Within r2SCAN+rVV10, the reaction Ru(EtCp)2 → C14H17Ru* + H* (by C-H scission; Ru(EtCp)2 = bis(ethylcyclopentadienyl)ruthenium) at a full inhibitor layer of iodoethane (bound by EtI → C2H5* + I*; 2.7 per nm²) on bare Cu(111) surface (1.48 nm² periodic slab model) is found to have a QTAIM charge of the reacting C atom at the transition state of -0.29 e and a QTAIM charge of the reacting H atom at the transition state of -0.10 e.
Within r2SCAN+rVV10, the reaction Ti(NMe2)4 → C8H23N4Ti* + H* (by C-H scission; Ti(NMe2)4 = tetrakis(dimethylamido)titanium) at a full inhibitor layer of bis(dimethylamino)dimethylsilane (bound by SiMe2(NMe2)2 → SiC6H17N2* + ½ H2; 1.9 per nm²), less one molecule per cell, on bare Ru(0001) surface (1.57 nm² periodic slab model) is found to have a QTAIM charge of the reacting C atom at the transition state of 0.28 e and a QTAIM charge of the reacting H atom at the transition state of -0.09 e.
The reaction Mo(PhEt)2 → C16H19Mo* + H* (by C-H scission; Mo(PhEt)2 = bis(ethylbenzene)molybdenum) at a full inhibitor layer of trimethoxy(propyl)silane (bound by Si(nPr)(OMe)3 → SiC5H13O2* + CH2O* + ½ H2; 2.0 per nm²) on bare W(110) surface (1.48 nm² periodic slab model) was studied in r2SCAN+rVV10 (remark: the inhibitors move aside, over an unknown barrier), where its QTAIM charge of the reacting C atom at the transition state equals -0.24 e and its QTAIM charge of the reacting H atom at the transition state equals -0.13 e.
Within r2SCAN+rVV10, the reaction Hf(NMe2)4 → C8H23HfN4* + H* (by C-H scission, on the surface's metal atoms; Hf(NMe2)4 = tetrakis(dimethylamido)hafnium) at a full inhibitor layer of pyridine (bound by pyridine → C5H4N* + ½ H2; 4.5 per nm²), less one molecule per cell, on clean TiN(100) surface (1.78 nm² periodic slab model) is found to have a QTAIM charge of the reacting C atom at the transition state of 0.15 e and a QTAIM charge of the reacting H atom at the transition state of -0.27 e.